Computed values

Zn3Cd4S6Se (space group R3m), neutral vacant Cd site (site 2 of 4), 42 atoms/cell; GAM (remark: doubtful: the moment doesn't fit the electron count, so bands are partly filled on this k-mesh); net spin magnetic moment per cell 0.535 μB; maximum site-projected spin moment 0.092 μB
Mo3MgS4 (space group P-1), Sc-on-Mg substitution, substituted fraction x = 1/4; DFT-PBEsol (remark: doubtful: the moment doesn't fit the electron count, so bands are partly filled on this k-mesh); net spin magnetic moment per cell 0.669 μB; maximum site-projected spin moment 0.151 μB